DFT results

We ran revPBE on zinc-blende GaSb (F-43m, no. 216) and found that its calculated gap between the highest occupied and lowest unoccupied levels is 0.000 eV.